Within r2SCAN+rVV10, zinc blende AlN with Hf on 4.17% of the cation sites and C on 4.17% of the anion sites (stress-free, one quasi-random Al46Hf2C2N46 cell) is found to have an average effective coordination number of N of 4.0 and an average bond distance of N to its bonded neighbors of 1.901 angstrom.

Within r2SCAN+rVV10, wurtzite Al0.67Sc0.33N with Lu on 16.7% of the cation sites (stress-free, one quasi-random Al24Sc16Lu8N48 cell) is found to have an average effective coordination number of N of 3.7 and an average bond distance of N to its bonded neighbors of 1.990 angstrom.